Computed values

Calculations on Te(As) (next to 1 Ga and 3 In) in InGa2As2Sb (space group P3m1, trigonal) (doped with 25% tellurium) with SCAN yield a density of states N(E) averaged over approximately E_F ± 0.4 eV of 0.255 states/eV per atom.

With DFT-PBEsol, we obtain for LiTaO3 (space group P4mm) a computed E_g of 2.12 eV. In the lab, LiTaO3 (R3c) shows a band gap of 4.7 eV.

With DFT-PBEsol, we obtain for Si5C(100) (space group I-4m2, tetragonal) (slab thickness 7.1 Å, H-passivated) an electron affinity (EA) of 3.99 eV.

Calculations on copper indium oxide(11-20) (space group R3m, rhombohedral) (3.4 Å thick) with PW91 yield an ionization potential of 5.03 eV.

With DFT-PBE, we obtain for the (110) surface of orthorhombic tridymite (SiO2) (space group C2221) (4.4 Å film) a computed E_g of 5.44 eV. As measured, bulk SiO2 (phase not stated) has a band gap of 9.0 eV (300 K).

Calculations on GeSiN2O (space group Cm, monoclinic) with PBE0@PBE yield a computed E_g of 6.08 eV.

With DFT-PBE, we obtain for the (100) surface of ZrBrCl (space group P4/nmm) (9.3 Å film) a surface energy γ of -0.29 J/m2.

With AM05, we obtain for GaAl2PAs2(010) (space group Imm2, orthorhombic) (6.0 Å thick) (remark: doubtful: it includes the strain energy of another functional's geometry) a surface energy γ of 0.86 J/m2.

With DFT-HSE06, we obtain for Sn2CdZnO4 (space group P4/mmm) a computed E_g of 0.00 eV.

Calculations on a neutral Sb vacancy in InGa2SbBi2 (space group P3m1) (24-atom cell, from the pure elements) with LAK (remark: doubtful: it includes the strain energy of another functional's geometry) yield a defect formation energy of 1.83 eV.

With DFT-PBEsol, we obtain for lithium nickelate(001) (space group I41/amd, tetragonal) (8.3 Å thick) a density of states N(E) averaged over approximately E_F ± 0.2 eV of 0.529 states/eV per atom.

With DFT-PBE, we obtain for InGa2PAs2 (space group Imm2) a volume of 24.5 A^3/atom.